[ωB97M-V/C-PCM//B3LYP-D4] H2C2O4-mediated scission of the Ge–O bond of the GeO₂ cluster model Ge(OH)₃-OGe(OH)₃ in water, 3 additional explicit water molecules, 1 M etchant, associative mechanism (remark: this method missed its lab check; the vibrations don't confirm a saddle): relative free energy of TS6 (Ge-O scission, 25 °C, isolated reactants = 0) = 41.5 kJ/mol
[r2SCAN+rVV10] H/Mo(100) with 10.1 H atoms nm⁻² adsorbed on the originally clean surface, 0.79 nm² surface cell (remark: r2SCAN+rVV10's magnetism here may be an artefact): total number of ruptured back bonds in the cell = 0
[DD-r2SCAN] baddeleyite-type hafnium oxide, tantalum–magnesium defect pair (Ta_Hf–Mg_Hf), ground-state configuration in each charge state (remark: not checked against measurements): relaxation volume in charge state -2 with the Fermi level at the valence band maximum = 1.7 Å³, relaxation volume in charge state -2 with the Fermi level at the conduction band minimum = -0.8 Å³
[harmonic transition-state theory on optB88-vdW//rev-vdW-DF2] the reaction Al(CH3)3* → Al(CH3)2* + CH3* on Al-terminated Al3Ta(110) precovered with 15.1 F per nm², 1.4 nm² cell (remark: the same calculation in rev-vdW-DF2 missed its lab check on clean surfaces' barriers; the layer has a lower arrangement that the search missed; the surface itself rearranges; counts from the reactant's rearranged layer; the top may be too high, as its layer is in a higher form than the reactant's; the search may have missed a lower arrangement of the layer; may include a further rebuilding of the surface; the path may rise further; any barrier to entering the layer is left out; only an estimate, as no saddle converged; may be too fast, as any rise to the separated fragments isn't counted): log10 of the reactive uptake coefficient at 300 °C, excluding site blocking by the layer = -0.4
[r2SCAN ΔSCF on r2SCAN+rVV10 geometries] bare cubic TaN(100), distorted, surface N atom (bonded to 5 Ta, and to Si of the adsorbate; 0.1 Å above the adsorbate-free surface's top heavy atom) beside intact adsorbed Si(OEt)4, coverage 0.65 per nm² (remark: its lab check passed, but had no case like this; the thin slab distorts; the surface is metastable, as it has a lower form; the slab is probably too thin, so it may be 0.4 eV off): N 1s core-level binding energy relative to EF (calibrated against one experimental peak) = 398.17 eV, XPS chemical shift of N 1s from the substrate component = -0.25 eV, ΔBE_initial(N 1s) vs. substrate peak = -0.66 eV, N 1s XPS shift due to final-state effects, measured from the substrate's own peak = 0.41 eV
[HISS] rutile TiO2 in P42/mnm, Rh on Ti's site, net spin 2 μB at charge +1 and 1 μB at charge 0, in a metastable form at charge +1 and 0 (remark: depends on the cell's size; such values missed their lab check): luminescence band width at 0 K for capture of an electron by the defect with charge +1 = 0.50 eV
[transition-state theory on RPBE with r2SCAN+rVV10's prefactor] one adsorbed magnesium atom at a step with a triangular microfacet (B type) on the (111) surface of iridium (remark: the same calculation in r2SCAN+rVV10 missed its lab check on barriers): ledge-diffusion hop rate per path along the step bottom at 25 °C = 1.1e+08 s⁻¹, ledge-diffusion hop rate per path along the step bottom at 100 °C = 8.3e+08 s⁻¹, ledge-diffusion hop rate per path along the step bottom at 250 °C = 8.2e+09 s⁻¹, ledge-diffusion hop rate per path along the step bottom at 400 °C = 2.9e+10 s⁻¹
[rev-vdW-DF2] hydroxylated α-Al₂O₃(0001) slab bearing 15.3 bridging OH per square nanometer of surface, band of the O-H stretch of weakly hydrogen-bonded OH bonded to two Al and Hf (2 modes per cell) at the reacting site before the step O-H* + (O)2HfCl2* → (O)3HfCl* + HCl (earlier: HfCl4 binds at O-H and loses Cl as HCl, then the grafted group loses Cl as HCl to another O-H), cell area 1.4 nm²: bond length averaged over the stretching bonds = 0.981 angstrom
[r2SCAN+rVV10] hydroxylated α-cristobalite SiO₂(101) (single silanols, 4.9 OH/nm²), band of the bend of OH bonded to Si (mixed with the Si-O stretch of OH bonded to Si; 2 modes per cell) at the reacting site after the step O-HfI3* + H2O → O-HfI2(OH)* + HI (earlier: HfI4 binds at O-H and loses I as HI), cell area 1.6 nm² (remark: not checked against measurements; the product may have lower forms): out-of-plane IR intensity per cell = 140 km/mol
[r2SCAN+rVV10] 3.7 S/nm² adsorbed on the initially bare 4H-SiC (112̄0) surface, removal of one surface atom as CS2(g), 1.07 nm² surface cell (remark: not checked against measurements; an upper bound): ΔE_rem (minimum over sites found, any ligands supplied by the surface) = 5.59 eV
[RPBE//rev-vdW-DF2] NH₃* → NH₂* + H* on Ru(0001) with 1.9 Me-amd per nm², 1.59 nm² cell, Me-amd: N,N'-dimethylacetamidinate (remark: not checked against measurements): reaction energy for separately adsorbed reactants and products = -0.40 eV
[r2SCAN meta-GGA] amorphous mixed oxide of indium, gallium and zinc in the atomic proportions 1:2:1, O atom (bonded to 3 In and 1 Ga; 3.98 Å from the defect) at an O vacancy with one H 3.9 Å away (charge -1; as H on metal; the missing O was bonded to 2 Ga and 1 Zn; the metals nearest to the vacant site are Ga at 1.3 Å, Ga at 2.1 Å, In at 2.1 Å, Ga at 3.3 Å and Ga at 3.4 Å) (remark: such values missed their lab check; a learned potential made the glass; metals trap two of the electrons, and in HSE06 such forms are almost never as stable as charge +1): ¹⁷O NMR quadrupolar coupling parameter C_Q = 2.02 MHz, ηQ = 0.69